Calculated properties

r2SCAN run on La-Pr-Au compound La3Pr2Au4 (P6_3/mcm, no. 193) (remark: 4f levels left out) finished: computed energy gap = 0.00 eV
HSE06 run on barium tantalum vanadium oxide (Ba3TaVO8) (R3m, no. 160) finished: computed energy gap = 5.53 eV
GW (G0W0 from r2SCAN) run on lithium fluoride (R3m, no. 160), start: r²SCAN finished: computed energy gap = 14.68 eV [expt.: LiF (Fm-3m): band gap 14.2 eV]
HSE06 run on thulium silver telluride (TmAgTe2) (I4_1/amd, no. 141) (remark: 4f levels left out) finished: computed energy gap = 0.80 eV
HSE06 run on Li47N11Te7 (Cm, no. 8) finished: computed energy gap = 3.16 eV
r2SCAN run on PbPdF6 (R-3m) finished: computed energy gap = 1.86 eV
r2SCAN run on Li3Ta3Se4S2 (R3m, no. 160) finished: computed energy gap = 0.75 eV
HSE06 run on iron(III) antimonate (I4_1md, no. 109) finished: computed energy gap = 2.86 eV
HSE06 run on lead cadmium indium telluride (PbCdIn2Te4) (I222, no. 23) finished: computed energy gap = 0.00 eV
r2SCAN+rVV10 run on ordered Ba0.5Sr0.5Te2 (I422, no. 97) finished: computed energy gap = 0.65 eV
r2SCAN run on sodium indium oxide (Na5InO4) (P-42m, no. 111) finished: computed energy gap = 2.29 eV
r2SCAN run on lithium copper sulfide (Li5Cu9S9) (R3m, no. 160), without spin polarization finished: computed energy gap = 0.00 eV
HSE06 run on ordered NiSe1.5S0.5 (P2_1, no. 4) finished: computed energy gap = 0.68 eV
HSEsol run on ordered BaHf0.5Ti0.5Se3 (P3m1, no. 156) finished: computed energy gap = 0.00 eV
HSEsol run on rubidium lanthanum bromide (RbLaBr4) (R-3m, no. 166) finished: computed energy gap = 5.08 eV
an optimally tuned hybrid with spin-orbit coupling run on Li2Ba2TeO6 (R-3m, no. 166) finished: computed energy gap = 5.75 eV